When a surface Cu atom (bonded to 9 Cu, and to Ga of the adsorbate; level with the adsorbate-free surface's top heavy atom; one of 3 alike) beside intact adsorbed GaCl on pristine Cu(111) (areal coverage of 1.14 per square nanometer) is calculated with r²SCAN ΔSCF on r²SCAN+rVV10 geometries (remark: its lab check passed, but had no case like this), the Cu 2p3/2 XPS peak position on a Fermi-referenced binding-energy scale calibrated with one measured line is 932.93 eV, the ΔEB(Cu 2p3/2) relative to the substrate line is 0.13 eV, the initial-state contribution to the Cu 2p3/2 core-level shift relative to the substrate peak is 0.13 eV and the relaxation contribution to the Cu 2p3/2 chemical shift with respect to the substrate peak is 0.00 eV.